When cubic Ag3Li (#221) is calculated with PBEsol (remark: doubtful: the cell and its end members may not have kept one structure), the mixing enthalpy (reference states: Li and Ag, both in space group Fm-3m) is -129.4 meV atom⁻¹.